Crystal & Symmetry & Case & Theory & Strain-induced change in total energy [meV/atom] & Average in-plane stress (tensile positive) [GPa] \\
\hline
ordered Ga$_{0.5}$Al$_{0.5}$P & P-4m2 & (001)-plane biaxial strain: -1% & GGA-PBE & 1.815 & -1.351 \\